Formula  Symmetry  System  Theory  Remark  E_f [eV]
LiIrF6  R-3  neutral Ir monovacancy (VIr), 32-atom supercell, referenced to the pure elements  DFT (PBEsol)  doubtful  13.1